| Formula | Space group | Case | Theory | Mean surface energy [J/m²] | Mean tensile surface stress averaged over directions [N/m] |
|---|---|---|---|---|---|
| C15b LaMgNi$_{4}$ | - | (100)-oriented surface, terminated by 2 Ni over La and, on the other side, terminated by Mg over 2 Ni | r2SCAN | 1.47 | 1.8 |
| pseudocubic Si3P4 | P-43m | (110) surface, ending in P over 2 Si and, on the other side, ending in SiP2 over P | r2SCAN | 1.07 | 0.3 |